Ba2MnO4 [I4/mmm, No. 139], neutral Va_O
functional: r2SCAN
M_tot(with vacancy) − M_tot(pristine): 0.00 μ_B

CdGeO3 ilmenite [R-3], neutral Cd vacancy
functional: r2SCAN
M_tot(with vacancy) − M_tot(pristine): 0.00 μ_B